DFT results

| Crystal | Case | Theory | Remark | Result |
|---|---|---|---|---|
| methylated amorphous SiO2 with 2.8 × 10¹⁴ Si-CH3/cm² and 1.4 × 10¹⁴ OH/cm² (SiOCH model) | reaction O-H* + CoCp2 → O-Co(C5H5)* + CpH (CoCp2 = bis(cyclopentadienyl)cobalt) at a full inhibitor layer of acetic acid (bound by AcOH + OH* → C2H3O2* + H2O; 0.7 per nm²), 1.45 nm² cell | r2SCAN+rVV10 | not checked against measurements; from a constrained structure, not a true saddle; one patch of a glass that a learned potential made; the slab may have a lower form; the true top may be higher | transition-state energy relative to the separated reactants 1.07 eV; ΔE‡ (from the adsorbed state) 1.66 eV; ΔE_TS, inhibited minus uninhibited surface, each at its best site 0.56 eV |
| (2×1) reconstruction of clean Si(001) | band of the Si-H stretch of SiH bonded to C and two Si (one mode per cell) at the reacting site after the step Si2H6(g) → Si2H5* + H* (at the two atoms of one dimer (bare Si and bare C)), 2.4 nm² cell | r2SCAN+rVV10 | not checked against measurements; this method's intensities are noisy on Si and Ge, and weak ones by twofold or more; the product may have lower forms | infrared intensity per cell for polarization perpendicular to the surface 4.1 km/mol |